Calculated properties

* orthorhombic ZnHo₂BaO₅ in #62: GGA-PBE static relative permittivity 22.7 [experiment: static permittivity = 17.2 (ceramic, at 9.8 GHz)]
* orthorhombic gadolinium orthoferrite: B3LYP static relative permittivity 33.7
* orthorhombic indium(I) iodide (InI) in #63: PBE+D3 static relative permittivity 36.0 [experiment: static permittivity = 26 (orthorhombic, 298 K)]
* monoclinic ZnBa₂Si₂O₇ in #15: PBE0 static relative permittivity 9.4 [experiment: static permittivity = 7.5 (ceramic, at microwave frequency)]